An Al-for-Si substitution (Al_Si) in Cu2HgSiSe3S (Cm) was studied in r2SCAN with HSE06 band edges, where its transition level ε(0/−1) measured from the VBM equals 0.05 eV and its transition level ε(0/−1) measured down from the CBM equals 1.03 eV.

An Al-for-Ti substitution (Al_Ti) in ordered inverse spinel Mg2TiO4 was studied in r2SCAN with HSE06 band edges, where its number of unpaired electrons in the +1 charge state equals 0.00, its number of unpaired electrons in the 0 charge state equals 1 and its number of unpaired electrons in the -1 charge state equals 0.00.